[r2SCAN-L] CoMo5Nb6 (C2/m): mean density of states in a window of roughly ±0.4 eV centred on E_F = 0.696 states/eV per atom
[HSE03] AlAu3Pd (C2/m): mean density of states in a window of roughly ±0.4 eV centred on E_F = 0.263 states/eV per atom
[PET-OMAD-S (machine-learned potential)] AgCu3Ge2S6 (P1): bulk modulus B = 77 GPa
[vdW-DF-cx] sudovikovite (PtSe2): mean density of states in a window of roughly ±0.4 eV centred on E_F = 0.239 states/eV per atom
[DFT-r2SCAN] Co3RhMn4 (I4/mmm): net magnetization = 2.05 μB/atom
[DFT-PBEsol] Ti5VC3N3 (Pm), Cl substituting for N (next to 5 Ti and 1 V), 1 in 6: energy of substitution = 3.00 eV
[sX-LDA] ordered Mg0.5Hg0.5I(11-20) surface (R-3m), 8.2 Å thick film (remark: doubtful: the cells may differ in a second way, such as a distortion that only some of them made, so their differences needn't come from the stated change): computed energy gap = 2.29 eV
[rVV10] Al2GaIn3Sb6 (P2), Tl atom occupying an Al lattice site, site fraction 1/4 (remark: doubtful: it includes the strain energy of another functional's geometry): energy of substitution = 0.77 eV
[DFT-PBEsol] Cs2MoBr6 (Fm-3m), neutral Br vacancy, 36-atom cell: mean density of states in a window of roughly ±0.4 eV centred on E_F = 0.408 states/eV per atom, spin polarisation near the Fermi level = 99.77 %, total magnetic moment per cell = 9 μ_B, highest spin magnetic moment among all atomic sites = 1.688 μ_B
[PET-OMat-S (machine-learned potential)] CoFe2Mn2 (Cm): atomic volume = 10.8 Å3/atom
[DFT-HSE06] SrSiO3(010) surface (Pna2_1), 22.5 Å thick film: mean nearest-neighbour distance = 1.767 Å, film thickness measured between the outermost atomic centers = 20.65 Å, closest atom–atom distance = 1.577 Å
[DFT-PBEsol] Ni2PdFe6Mn3 (P4mm), Co atom occupying a Ni lattice site (next to 8 Fe and 4 Mn), site fraction 1/8 (remark: doubtful): mean density of states in a window of roughly ±0.4 eV centred on E_F = 1.153 states/eV per atom, spin polarisation near the Fermi level = 4.08 %, total magnetic moment per cell = 43.61 μ_B, highest spin magnetic moment among all atomic sites = 2.485 μ_B